Relaxed structures from a DFT study of these cases:
- H2 adsorbed on a full inhibitor layer of aniline (bound by aniline → C6H6N* + H*; 4.5 per nm²) on bare C54-TiSi2(001)
- the reaction C6H6N* + H2 → aniline + H* at a full inhibitor layer of aniline (bound by aniline → C6H6N* + H*; 4.5 per nm²) on bare C54-TiSi2(001)

They can include metastable forms and reference structures, such as a clean host or a free molecule. Learned potentials proposed many of the starting structures, and made any amorphous part.

A slab (C42H51N7Si64Ti32), relaxed in r2SCAN+rVV10 with the first 48 atoms held:
196
Lattice="12.5473 0 0 -1.763 12.492 0 0 0 30" pbc="T T F"
Si 4.962 0.254 6
Ti 2.242 0.781 6
Si 12.07 1.307 6
Si 9.447 1.816 6
Ti 6.727 2.342 6
Si 4.008 2.869 6
Si 1.384 3.377 6
Ti 11.212 3.904 6
Si 8.493 4.43 6
Si 5.869 4.939 6
Ti 3.15 5.465 6
Si 0.43 5.992 6
Si 10.354 6.5 6
Ti 7.634 7.027 6
Si 4.915 7.553 6
Si 2.292 8.062 6
Ti -0.428 8.588 6
Si 9.4 9.115 6
Si 6.776 9.623 6
Ti 4.057 10.15 6
Si 1.338 10.676 6
Si -1.286 11.184 6
Ti 8.542 11.711 6
Si 5.822 12.238 6
Ti 0 0 8.127
Si 9.828 0.527 8.127
Si 7.204 1.035 8.127
Ti 4.485 1.562 8.127
Si 1.765 2.088 8.127
Si 11.689 2.596 8.127
Ti 8.97 3.123 8.127
Si 6.25 3.65 8.127
Si 3.627 4.158 8.127
Ti 0.907 4.684 8.127
Si 10.735 5.211 8.127
Si 8.112 5.719 8.127
Ti 5.392 6.246 8.127
Si 2.673 6.773 8.127
Si 0.049 7.281 8.127
Ti 9.877 7.808 8.127
Si 7.158 8.334 8.127
Si 4.534 8.842 8.127
Ti 1.815 9.369 8.127
Si -0.905 9.896 8.127
Si 9.019 10.404 8.127
Ti 6.299 10.931 8.127
Si 3.58 11.457 8.127
Si 0.956 11.965 8.127
Ti 3.613 7.832 10.201
Ti 0.034 10.929 10.248
Ti 4.51 12.471 10.249
Si 3.567 0.503 10.271
Si 0.914 1.072 10.282
Ti 10.747 1.558 10.268
Si 8.04 2.064 10.262
Si 5.374 2.618 10.288
Ti 2.674 3.147 10.334
Si -0.033 3.632 10.303
Si 9.871 4.172 10.269
Ti 7.17 4.679 10.31
Si 4.427 5.238 10.322
Si 1.857 5.769 10.275
Ti -0.863 6.222 10.327
Si 8.974 6.741 10.257
Si 6.289 7.31 10.28
Si 0.907 8.313 10.291
Si 10.812 8.838 10.266
Ti 8.11 9.379 10.303
Si 5.414 9.838 10.292
Si 2.739 10.403 10.276
Si 9.886 11.432 10.275
Si 7.202 11.975 10.32
Si 11.127 0.246 12.346
Si 5.79 1.362 12.286
Si 10.321 2.995 12.317
Si 7.71 3.238 12.33
Si 3.996 6.594 12.328
Si 11.138 7.636 12.317
Si 8.494 7.907 12.284
Si 3.137 9.146 12.344
Si 0.571 9.574 12.324
Si 4.84 11.082 12.303
Si -0.339 12.26 12.329
Si 3.207 1.694 12.352
Si 2.223 4.572 12.44
Si 6.541 5.985 12.381
Si 7.858 10.73 12.426
Si -0.361 4.922 12.506
Ti 8.441 0.752 12.623
Ti 0.432 2.305 12.618
Ti 4.88 3.842 12.553
Ti 9.319 5.451 12.561
Ti 10.472 10.153 12.583
Ti 2.275 11.68 12.578
Ti 1.392 7.085 12.656
Ti 5.806 8.49 12.665
H -1.028 11.508 13.527
H 5.568 11.702 13.514
H 11.806 0.951 13.569
H 3.242 4.14 13.618
H 6.042 5.012 13.579
H 7.306 10.283 13.75
H -0.642 5.209 13.966
H 4.66 3.146 14.447
N 0.776 2.759 14.51
H 5.356 3.515 14.486
N 8.889 5.482 14.488
N 9.993 9.888 14.496
N 2.569 11.627 14.498
N 8.87 0.647 14.566
H 0.213 3.61 14.615
N 1.412 7.145 14.61
N 5.758 8.438 14.643
H 9.67 8.924 14.56
H 8.271 6.272 14.669
H 3.384 12.226 14.66
H 9.755 0.184 14.764
H 4.58 6.036 14.772
H 2.4 7.337 14.8
H 10.557 3.44 14.928
H 6.136 9.34 14.938
H 6.801 2.211 14.997
H 11.31 6.985 15.039
H 2.496 0.788 15.125
H 0.229 10.543 15.171
H 10.796 12.347 15.269
C 8.138 0.718 15.736
C 1.381 2.535 15.731
C 9.014 4.751 15.658
C 4.901 6.425 15.731
C 2.274 10.977 15.688
C 7.034 1.577 15.842
C 9.943 3.709 15.78
C 0.773 6.976 15.824
C 5.499 7.696 15.783
C 9.901 10.442 15.758
C 2.273 1.47 15.938
C -0.624 6.887 15.928
C 0.987 10.485 15.945
C 10.36 11.738 16.052
H 4.251 11.24 16.491
H 8.989 8.682 16.605
H 0.416 4.225 16.668
H 7.492 5.871 16.694
C 3.248 10.88 16.693
C 1.105 3.398 16.811
H 4.212 4.708 16.806
C 8.224 5.073 16.776
C 9.36 9.682 16.815
H 7.589 11.786 16.802
C 4.696 5.677 16.881
C 6.732 12.448 16.863
C 6.325 1.682 17.028
H 10.807 2.223 17.045
C 10.085 3.028 16.978
C 1.528 6.902 17.008
H 2.602 7.023 16.953
H 5.491 2.372 17.093
C 5.848 8.196 17.054
H 6.29 9.186 17.125
C 2.856 1.276 17.181
H 10.246 6.602 17.222
C 11.323 6.685 17.162
C 0.665 9.997 17.2
H 3.527 0.439 17.327
H -0.342 9.645 17.392
C 10.327 12.222 17.351
H -0.047 0.713 17.556
C 2.92 10.378 17.942
C 7.782 0.068 18.045
C 1.696 3.196 18.046
C 8.376 4.39 17.971
C 6.691 0.929 18.14
C 9.312 3.366 18.083
C 5.063 6.177 18.126
C 9.319 10.179 18.107
C 2.577 2.134 18.241
C 0.92 6.693 18.232
C 5.632 7.447 18.199
C 1.621 9.959 18.211
C -0.463 6.572 18.321
C 9.81 11.452 18.388
H 3.683 10.329 18.711
H 7.75 4.656 18.815
H 1.464 3.876 18.857
H 8.91 9.562 18.9
H 6.324 11.97 18.903
H 9.425 2.823 19.013
H 4.896 5.592 19.022
H 6.135 1.014 19.065
H 1.535 6.638 19.124
H 3.034 1.969 19.21
H 5.911 7.861 19.162
H 1.357 9.581 19.191
H 11.601 6.402 19.275
H 9.795 11.836 19.4

A slab (C42H51N7Si64Ti32), relaxed in r2SCAN+rVV10 with the first 48 atoms held:
196
Lattice="12.5473 0 0 -1.763 12.492 0 0 0 30" pbc="T T F"
Si 4.962 0.254 6
Ti 2.242 0.781 6
Si 12.07 1.307 6
Si 9.447 1.816 6
Ti 6.727 2.342 6
Si 4.008 2.869 6
Si 1.384 3.377 6
Ti 11.212 3.904 6
Si 8.493 4.43 6
Si 5.869 4.939 6
Ti 3.15 5.465 6
Si 0.43 5.992 6
Si 10.354 6.5 6
Ti 7.634 7.027 6
Si 4.915 7.553 6
Si 2.292 8.062 6
Ti -0.428 8.588 6
Si 9.4 9.115 6
Si 6.776 9.623 6
Ti 4.057 10.15 6
Si 1.338 10.676 6
Si -1.286 11.184 6
Ti 8.542 11.711 6
Si 5.822 12.238 6
Ti 0 0 8.127
Si 9.828 0.527 8.127
Si 7.204 1.035 8.127
Ti 4.485 1.562 8.127
Si 1.765 2.088 8.127
Si 11.689 2.596 8.127
Ti 8.97 3.123 8.127
Si 6.25 3.65 8.127
Si 3.627 4.158 8.127
Ti 0.907 4.684 8.127
Si 10.735 5.211 8.127
Si 8.112 5.719 8.127
Ti 5.392 6.246 8.127
Si 2.673 6.773 8.127
Si 0.049 7.281 8.127
Ti 9.877 7.808 8.127
Si 7.158 8.334 8.127
Si 4.534 8.842 8.127
Ti 1.815 9.369 8.127
Si -0.905 9.896 8.127
Si 9.019 10.404 8.127
Ti 6.299 10.931 8.127
Si 3.58 11.457 8.127
Si 0.956 11.965 8.127
Ti 3.613 7.832 10.202
Ti 0.034 10.929 10.247
Ti 4.511 12.47 10.25
Si 3.568 0.504 10.27
Si 0.914 1.073 10.28
Ti 10.748 1.559 10.267
Si 8.04 2.065 10.261
Si 5.374 2.618 10.288
Ti 2.673 3.147 10.334
Si -0.033 3.634 10.303
Si 9.873 4.173 10.269
Ti 7.171 4.679 10.309
Si 4.427 5.234 10.318
Si 1.858 5.768 10.274
Ti -0.864 6.223 10.326
Si 8.973 6.743 10.258
Si 6.288 7.306 10.278
Si 0.908 8.313 10.29
Si 10.812 8.837 10.267
Ti 8.109 9.38 10.31
Si 5.413 9.839 10.29
Si 2.737 10.405 10.273
Si 9.885 11.433 10.274
Si 7.202 11.975 10.325
Si 11.131 0.248 12.344
Si 5.793 1.363 12.286
Si 3.21 1.695 12.35
Si 10.322 2.995 12.317
Si 7.712 3.241 12.329
Si 3.999 6.581 12.323
Si 11.14 7.634 12.317
Si 8.493 7.907 12.287
Si 3.134 9.153 12.339
Si 0.572 9.575 12.323
Si 4.844 11.079 12.303
Si -0.336 12.262 12.327
Si 2.221 4.572 12.441
Si 6.542 5.982 12.382
Si 7.869 10.735 12.439
Si -0.364 4.925 12.508
Ti 8.444 0.76 12.622
Ti 0.432 2.305 12.616
Ti 4.88 3.843 12.554
Ti 9.319 5.453 12.561
Ti 10.481 10.154 12.583
Ti 2.279 11.682 12.574
Ti 1.394 7.086 12.654
Ti 5.793 8.482 12.653
H -1.022 11.509 13.527
H 5.576 11.691 13.514
H 11.814 0.955 13.565
H 3.238 4.139 13.618
H 6.046 5.006 13.581
H 7.356 10.332 13.789
H -0.641 5.212 13.969
N 0.78 2.758 14.508
H 4.651 3.15 14.451
H 5.349 3.514 14.489
N 8.895 5.481 14.49
N 10.012 9.889 14.498
N 2.58 11.634 14.494
N 8.874 0.657 14.564
H 0.215 3.607 14.615
N 1.42 7.145 14.607
N 5.763 8.452 14.628
H 9.689 8.925 14.562
H 8.276 6.271 14.671
H 3.39 12.239 14.657
H 9.757 0.19 14.758
H 4.602 6.047 14.801
H 2.409 7.334 14.793
H 10.56 3.436 14.922
H 6.136 9.363 14.903
H 6.807 2.223 15.005
H 11.319 6.994 15.044
H 2.505 0.789 15.118
H 0.245 10.54 15.171
H -1.737 12.351 15.267
C 8.147 0.729 15.736
C 1.389 2.534 15.728
C 9.029 4.755 15.661
C 2.29 10.98 15.683
C 7.043 1.588 15.848
C 9.955 3.71 15.779
C 4.933 6.45 15.751
C 0.785 6.975 15.823
C 5.525 7.724 15.78
C 9.921 10.445 15.759
C 2.284 1.471 15.931
C -0.612 6.892 15.931
C 1.005 10.483 15.943
C 10.377 11.742 16.051
H 4.268 11.251 16.484
H 9.012 8.684 16.608
H 0.426 4.223 16.668
H 7.519 5.883 16.706
C 3.266 10.886 16.687
C 1.116 3.397 16.809
C 8.249 5.083 16.785
C 9.382 9.685 16.817
H 7.604 11.798 16.798
H 4.263 4.745 16.858
C 4.743 5.717 16.913
H 2.618 7.007 16.944
C 6.746 12.458 16.862
C 6.339 1.692 17.037
H 10.824 2.225 17.041
C 10.105 3.033 16.977
C 1.544 6.891 17.003
C 5.889 8.242 17.039
H 5.504 2.381 17.105
H 6.328 9.235 17.092
C 2.87 1.277 17.172
H 10.261 6.609 17.23
C 11.338 6.689 17.167
C 0.688 9.992 17.197
H 3.544 0.441 17.316
C 10.345 12.227 17.35
H -0.317 9.636 17.391
H -0.032 0.719 17.553
C 2.943 10.379 17.935
C 7.799 0.077 18.047
C 1.711 3.194 18.042
C 8.408 4.403 17.98
C 6.709 0.937 18.146
C 9.342 3.376 18.088
C 5.123 6.235 18.147
C 9.34 10.183 18.108
C 2.593 2.134 18.234
C 0.94 6.682 18.229
C 5.689 7.508 18.197
C 1.647 9.954 18.206
C -0.443 6.568 18.322
C 9.83 11.457 18.388
H 3.709 10.33 18.702
H 7.79 4.674 18.829
H 1.479 3.873 18.854
H 8.933 9.566 18.902
H 6.345 11.978 18.903
H 9.459 2.835 19.019
H 6.156 1.022 19.074
H 4.969 5.663 19.053
H 1.558 6.62 19.118
H 3.052 1.968 19.202
H 5.979 7.935 19.151
H 1.387 9.573 19.185
H 11.623 6.397 19.278
H 9.815 11.843 19.399

A slab (C42H49N7Si64Ti32), relaxed in r2SCAN+rVV10 with the first 48 atoms held:
194
Lattice="12.5473 0 0 -1.763 12.492 0 0 0 30" pbc="T T F"
Si 4.962 0.254 6
Ti 2.242 0.781 6
Si 12.07 1.307 6
Si 9.447 1.816 6
Ti 6.727 2.342 6
Si 4.008 2.869 6
Si 1.384 3.377 6
Ti 11.212 3.904 6
Si 8.493 4.43 6
Si 5.869 4.939 6
Ti 3.15 5.465 6
Si 0.43 5.992 6
Si 10.354 6.5 6
Ti 7.634 7.027 6
Si 4.915 7.553 6
Si 2.292 8.062 6
Ti -0.428 8.588 6
Si 9.4 9.115 6
Si 6.776 9.623 6
Ti 4.057 10.15 6
Si 1.338 10.676 6
Si -1.286 11.184 6
Ti 8.542 11.711 6
Si 5.822 12.238 6
Ti 0 0 8.127
Si 9.828 0.527 8.127
Si 7.204 1.035 8.127
Ti 4.485 1.562 8.127
Si 1.765 2.088 8.127
Si 11.689 2.596 8.127
Ti 8.97 3.123 8.127
Si 6.25 3.65 8.127
Si 3.627 4.158 8.127
Ti 0.907 4.684 8.127
Si 10.735 5.211 8.127
Si 8.112 5.719 8.127
Ti 5.392 6.246 8.127
Si 2.673 6.773 8.127
Si 0.049 7.281 8.127
Ti 9.877 7.808 8.127
Si 7.158 8.334 8.127
Si 4.534 8.842 8.127
Ti 1.815 9.369 8.127
Si -0.905 9.896 8.127
Si 9.019 10.404 8.127
Ti 6.299 10.931 8.127
Si 3.58 11.457 8.127
Si 0.956 11.965 8.127
Ti 3.615 7.827 10.223
Ti 0.032 10.928 10.249
Si 3.56 0.508 10.267
Si 0.913 1.074 10.28
Ti 10.745 1.561 10.268
Si 8.045 2.069 10.259
Si 5.386 2.603 10.253
Ti 2.674 3.145 10.328
Si -0.026 3.629 10.308
Si 9.878 4.174 10.27
Ti 7.173 4.683 10.3
Si 4.435 5.224 10.275
Si 1.851 5.754 10.278
Ti -0.856 6.22 10.327
Si 8.977 6.739 10.261
Si 6.302 7.294 10.285
Si 0.913 8.306 10.288
Si 10.811 8.832 10.268
Ti 8.107 9.384 10.315
Si 5.418 9.837 10.298
Si 2.727 10.413 10.263
Si 9.883 11.437 10.276
Si 7.198 11.979 10.331
Ti 4.508 12.478 10.27
Si 5.774 1.409 12.295
Si 3.201 1.709 12.339
Si 10.332 3.001 12.321
Si 7.714 3.263 12.314
Si 4.035 6.497 12.296
Si 11.137 7.627 12.32
Si 8.481 7.903 12.286
Si 3.112 9.19 12.328
Si 0.559 9.56 12.322
Si 4.83 11.07 12.315
Si -0.351 12.258 12.329
Si 11.123 0.254 12.352
Ti 4.891 3.858 12.443
Si 6.544 5.926 12.414
Si 2.294 4.549 12.47
Si -0.339 4.922 12.504
Si 7.872 10.745 12.452
Ti 8.439 0.786 12.618
Ti 0.442 2.301 12.629
Ti 9.326 5.453 12.572
Ti 1.416 7.07 12.641
Ti 5.78 8.451 12.64
Ti 10.474 10.148 12.578
Ti 2.264 11.689 12.563
H -1.035 11.496 13.526
H 5.551 11.652 13.537
H 11.814 0.956 13.572
H 6.057 4.895 13.615
H 3.354 4.042 13.663
H 7.347 10.352 13.799
H -0.604 5.206 13.967
N 0.774 2.76 14.519
N 8.927 5.504 14.502
H 9.672 8.907 14.549
N 9.986 9.874 14.487
N 2.546 11.657 14.486
N 8.772 0.74 14.57
H 0.229 3.624 14.613
N 1.472 7.148 14.593
N 5.703 8.442 14.611
H 8.32 6.303 14.678
H 3.335 12.286 14.66
H 9.661 0.29 14.782
H 4.631 5.995 14.79
H 2.461 7.336 14.779
H 6.022 9.375 14.882
H 6.653 2.309 15.012
H 10.568 3.444 14.951
H 11.371 6.999 15.031
H 0.216 10.54 15.149
H 2.456 0.769 15.155
H 10.776 12.333 15.269
C 8.033 0.823 15.737
C 9.046 4.781 15.678
C 4.935 6.419 15.738
C 9.863 10.434 15.743
C 2.253 11.001 15.674
C 6.919 1.672 15.848
C 1.352 2.524 15.752
C 9.959 3.726 15.803
C 0.837 6.983 15.811
C 5.482 7.713 15.767
C -0.561 6.9 15.918
C 0.972 10.491 15.925
C 2.222 1.445 15.97
C 10.318 11.73 16.043
H 4.221 11.297 16.491
H 8.924 8.68 16.574
H 0.401 4.231 16.673
H 7.543 5.931 16.709
C 3.222 10.918 16.685
C 1.07 3.39 16.828
H 4.318 4.697 16.841
C 8.263 5.123 16.795
C 9.294 9.679 16.789
H 7.507 11.907 16.798
C 8.405 0.066 16.864
C 4.761 5.685 16.902
H 2.669 7.023 16.933
C 6.218 1.762 17.041
C 10.089 3.048 17.003
C 1.595 6.906 16.992
C 5.814 8.251 17.027
H 10.798 2.232 17.074
H 5.37 2.435 17.106
H 6.219 9.258 17.079
C 2.774 1.235 17.224
H 10.311 6.624 17.218
C 11.389 6.702 17.154
C 0.65 10 17.179
C 10.26 12.217 17.34
H 3.432 0.389 17.38
H -0.355 9.638 17.367
H 12.434 0.706 17.551
C 2.895 10.41 17.932
C 8.403 4.441 17.991
C 7.699 0.169 18.052
C 1.631 3.172 18.074
C 9.321 3.401 18.107
C 5.109 6.223 18.136
C 9.225 10.18 18.078
C 6.598 1.016 18.151
C 0.99 6.699 18.217
C 5.629 7.515 18.186
C 1.601 9.973 18.194
C 2.486 2.093 18.283
C -0.393 6.584 18.31
C 9.716 11.452 18.367
H 3.655 10.371 18.705
H 7.78 4.719 18.834
H 1.394 3.853 18.883
H 8.794 9.568 18.863
H 6.254 12.074 18.908
H 9.423 2.859 19.038
H 4.964 5.65 19.044
H 6.044 1.094 19.078
H 1.608 6.64 19.107
H 5.892 7.957 19.141
H 1.337 9.592 19.173
H 2.92 1.915 19.26
H -0.874 6.416 19.266
H 9.679 11.839 19.377

A slab (C36H44N6Si64Ti32), relaxed in r2SCAN+rVV10 with the first 48 atoms held:
182
Lattice="12.5473 0 0 -1.763 12.492 0 0 0 30" pbc="T T F"
Si 4.962 0.254 6
Ti 2.242 0.781 6
Si 12.07 1.307 6
Si 9.447 1.816 6
Ti 6.727 2.342 6
Si 4.008 2.869 6
Si 1.384 3.377 6
Ti 11.212 3.904 6
Si 8.493 4.43 6
Si 5.869 4.939 6
Ti 3.15 5.465 6
Si 0.43 5.992 6
Si 10.354 6.5 6
Ti 7.634 7.027 6
Si 4.915 7.553 6
Si 2.292 8.062 6
Ti -0.428 8.588 6
Si 9.4 9.115 6
Si 6.776 9.623 6
Ti 4.057 10.15 6
Si 1.338 10.676 6
Si -1.286 11.184 6
Ti 8.542 11.711 6
Si 5.822 12.238 6
Ti 0 0 8.127
Si 9.828 0.527 8.127
Si 7.204 1.035 8.127
Ti 4.485 1.562 8.127
Si 1.765 2.088 8.127
Si 11.689 2.596 8.127
Ti 8.97 3.123 8.127
Si 6.25 3.65 8.127
Si 3.627 4.158 8.127
Ti 0.907 4.684 8.127
Si 10.735 5.211 8.127
Si 8.112 5.719 8.127
Ti 5.392 6.246 8.127
Si 2.673 6.773 8.127
Si 0.049 7.281 8.127
Ti 9.877 7.808 8.127
Si 7.158 8.334 8.127
Si 4.534 8.842 8.127
Ti 1.815 9.369 8.127
Si -0.905 9.896 8.127
Si 9.019 10.404 8.127
Ti 6.299 10.931 8.127
Si 3.58 11.457 8.127
Si 0.956 11.965 8.127
Si 5.384 2.627 10.248
Si 6.325 7.273 10.239
Ti 3.613 7.821 10.194
Si 5.367 9.875 10.208
Si 3.568 0.506 10.265
Si 0.903 1.065 10.296
Ti 10.745 1.553 10.271
Si 8.042 2.063 10.267
Ti 2.687 3.149 10.331
Si -0.014 3.634 10.312
Si 9.875 4.173 10.252
Ti 7.167 4.695 10.303
Si 4.414 5.258 10.306
Si 1.854 5.764 10.271
Ti -0.87 6.229 10.334
Si 8.953 6.762 10.294
Si 0.9 8.314 10.294
Si 10.823 8.833 10.281
Si 2.728 10.403 10.287
Ti 0.047 10.919 10.251
Si 9.894 11.428 10.293
Si 7.236 11.961 10.315
Ti 4.508 12.478 10.292
Ti 8.091 9.358 10.4
Si 11.095 0.183 12.348
Si 5.807 1.458 12.293
Si 3.235 1.711 12.343
Si 10.374 3.016 12.307
Si 7.749 3.28 12.313
Si 4.055 6.63 12.347
Si 11.057 7.615 12.336
Ti 5.77 8.574 12.345
Si 3.183 9.135 12.344
Si 0.606 9.564 12.334
Si 5.081 11.098 12.342
Si -0.275 12.268 12.33
Si 6.588 6.028 12.427
Ti 4.923 3.891 12.457
Si 2.346 4.588 12.456
Si -0.329 4.94 12.502
Si 8.432 7.911 12.528
Ti 2.33 11.695 12.541
Ti 8.445 0.775 12.643
Ti 0.476 2.315 12.626
Ti 9.364 5.41 12.557
Ti 1.41 7.067 12.642
Ti 10.499 10.188 12.604
Si 7.673 10.674 12.559
H 11.881 0.954 13.489
H -1.001 11.557 13.516
H 6.051 5.023 13.624
H 5.484 12.016 13.574
H 3.393 4.092 13.657
H -0.551 5.234 13.972
H 8.236 8.198 14.016
H 7.49 10.37 14.025
N 0.839 2.769 14.506
N 9.04 5.525 14.491
N 10.142 9.991 14.525
N 2.667 11.643 14.452
N 8.896 0.833 14.575
H 0.279 3.622 14.616
N 1.521 7.079 14.591
H 9.767 9.042 14.58
H 3.487 12.24 14.6
H 8.551 6.406 14.662
H 2.526 7.218 14.716
H 9.804 0.423 14.784
H 6.748 2.345 15.013
H 10.608 3.438 15.031
H 2.606 0.828 15.088
H 0.345 10.536 15.147
H 11.457 7.03 15.167
H -1.657 12.466 15.273
C 2.39 10.991 15.644
C 8.161 0.898 15.746
C 1.423 2.515 15.735
C 9.116 4.838 15.69
C 0.955 6.895 15.835
C 10.053 10.544 15.785
C 2.338 1.468 15.922
C 7.026 1.719 15.853
C 9.997 3.764 15.865
C 1.115 10.474 15.908
C -0.437 6.877 16.02
C 10.478 11.853 16.065
H 4.367 11.301 16.442
H 9.2 8.764 16.646
C 3.375 10.907 16.642
H 0.392 4.142 16.71
H 7.624 6.057 16.651
C 1.095 3.325 16.839
C 8.325 5.237 16.783
H 2.856 6.751 16.834
C 9.536 9.777 16.849
H 7.662 12.008 16.81
C 8.55 0.153 16.875
C 6.319 1.799 17.043
C 1.778 6.727 16.963
H 5.458 2.454 17.106
C 10.094 3.127 17.091
C 2.889 1.234 17.172
H 10.78 2.296 17.204
C 0.816 9.958 17.158
H 3.582 0.413 17.302
C 11.575 6.679 17.283
H 10.499 6.648 17.407
H -0.185 9.594 17.358
C 10.429 12.349 17.359
H 0.022 0.853 17.555
C 3.07 10.376 17.885
C 8.428 4.595 18.005
C 7.837 0.24 18.059
C 1.652 3.082 18.083
C 9.476 10.286 18.134
C 6.716 1.062 18.154
C 9.319 3.539 18.17
C 1.233 6.543 18.22
C 1.785 9.917 18.157
C 2.551 2.035 18.26
C -0.148 6.509 18.391
C 9.931 11.575 18.402
H 3.839 10.341 18.648
H 7.803 4.913 18.832
H 1.375 3.717 18.916
H 9.084 9.668 18.934
H 6.4 12.152 18.916
H 6.16 1.129 19.081
H 9.394 3.027 19.122
H 1.892 6.421 19.072
H 1.539 9.518 19.133
H 2.983 1.838 19.234
H -0.579 6.353 19.372
H 9.902 11.971 19.41
